First-principles data

[vdW-DF3-opt1] Na2NbO3F (I4mm) (remark: doubtful): electron effective mass = 0.43 m0